Y4PTe3 (space group Cmmm) by r2SCAN+rVV10 => colour CIELAB (L*) 56, colour CIELAB (a*) 0.00, colour CIELAB (b*) 0.00, colour CIELAB (C*) 0.00
FeNi3Pt (space group P-1) by DFT-r2SCAN => mean Bader basin volume (Fe) 10.2 Å³, mean Bader basin volume (Ni) 10.8 Å³, mean Bader basin volume (Pt) 16.9 Å³
Y2Pd4AlSn (space group P-3m1) by DFT-r2SCAN => absorption of a small sphere in water (400 to 700 nm) 27 μm²/μm³, absorption of a small sphere in water (700 to 1350 nm) 5.0 μm²/μm³
RhAu2Zn8 (space group C2/m) by DFT-r2SCAN => elastic constant (C44) 17.4 GPa, elastic constant (C55) 40.3 GPa, elastic constant (C66) 30.2 GPa, elastic constant (C15) -2.0 GPa, elastic constant (C25) -0.1 GPa, elastic constant (C35) 10.8 GPa
Bi2PdAuO6 (space group P2_1/c) by DFT-r2SCAN => formation energy -0.75 eV/atom
LuTeAt (space group Pmmn) by r2SCAN+rVV10 => volume 37.5 Å³/atom
MgPd (space group P4/mmm) by DFT-r2SCAN => interband ε2 (3 eV) 7.1, interband ε2 (5 eV) 3.9
V3Si2O8 (space group Pc) by r2SCAN+U => mean Bader charge (V) 1.84 e, mean Bader charge (Si) 3.31 e, mean Bader charge (O) -1.52 e
Sc6RhAg5 (space group Cmmm) by DFT-r2SCAN => interband ε2 (3 eV) 9.5, interband ε2 (5 eV) 6.3
Ti2MnPt (space group P4/mmm) by DFT-r2SCAN => electrons per atom (filled shells, Ti 3d) 2.9, band centre from the Fermi level (filled shells, Ti 3d) -2.55 eV, electrons per atom (filled shells, Mn 3d) 6.0, band centre from the Fermi level (filled shells, Mn 3d) -1.85 eV, electrons per atom (filled shells, Pt 5d) 8.9, band centre from the Fermi level (filled shells, Pt 5d) -4.58 eV
AgTeSe (space group I4mm) by r2SCAN+rVV10 => formation energy -0.04 eV/atom
Sr3In2Ga2 (space group C2/m) by DFT-r2SCAN => quadrupole coupling size (Ga) 17.8 MHz, highest NQR line (Ga) 9.24 MHz